DFT results

- L21 Ni2HfAl: PBEsol, quasi-harmonic to first order mean linear thermal expansion from 300 to 1000 K by PBEsol 11.4 10⁻⁶/K, mean linear thermal expansion at 300 K by PBEsol 10.8 10⁻⁶/K, mean Grüneisen parameter at 300 K by PBEsol 1.92
- ZrRhSb [F-43m]: r2SCAN+rVV10 formation energy -1.1 eV per atom
- KGaSi [P63/mmc]: r2SCAN+rVV10 calculated band gap 0.3 eV
- chalcopyrite BeSnAs2 [I-42d, No. 122], gap: HSE06, wavelength: 1550, thickness: 500: r2SCAN with independent particles and HSE06's gap, where absorption reaches 1 per μm (remark: by direct transitions alone, 0.48 eV above the indirect gap) photon energy at which absorption reaches 1 per μm 1.81 eV
- NaAgCdS2 [P3m1]: DFT (r2SCAN) (remark: without LO-TO splitting) highest zone-center phonon 237 cm⁻¹
- NaAgCdSe2 [P3m1, No. 156]: DFT (r2SCAN) volume 24 Å³ per atom
- SrZnAl3 [I4mm, No. 107]: linear response in PBEsol electron-phonon coupling λ 0.26
- NaZnP [P4/nmm, No. 129], temperature: 300: Boltzmann equation in PET-MAD (on a structure that the potential relaxed and DFT didn't) mean lattice thermal conductivity at 300 K by the Boltzmann equation in a learned potential 3.30 W/(m K), lattice thermal conductivity in its best direction at 300 K by the Boltzmann equation in a learned potential 3.80 W/(m K), lattice thermal conductivity in its worst direction at 300 K by the Boltzmann equation in a learned potential 2.20 W/(m K), ratio of the best direction's lattice thermal conductivity to the worst's at 300 K by the Boltzmann equation in a learned potential 1.72, mean lattice thermal conductivity with one isotope of each element at 300 K by the Boltzmann equation in a learned potential 3.30 W/(m K), mean width of the phonons, as a share of their frequency, at 300 K by the Boltzmann equation in a learned potential 3.0 %